- (Na, In) co-doped layered hexagonal ZnO with 8.33% Na and 8.33% In on the cation sites, layers held flat, fully relaxed, single Zn₄₀Na₄In₄O₄₈ SQS: r²SCAN+rVV10 effective coordination number of Zn 4.3, mean bond length of Zn 2.027 Å, effective coordination number of Na 4.9, mean bond length of Na 2.226 Å, effective coordination number of In 4.9, mean bond length of In 2.105 Å
- wz-Zn₀.₆₇Mg₀.₃₃O with In and compensating vacancies on 4.17% and 2.08% of the cation lattice sites, respectively, fully relaxed, single Zn₂₉Mg₁₆In₂O₄₈ SQS: r²SCAN+rVV10 effective coordination number of Zn 4.0, mean bond length of Zn 1.970 Å, effective coordination number of Mg 4.0, mean bond length of Mg 1.967 Å, effective coordination number of In 4.1, mean bond length of In 2.084 Å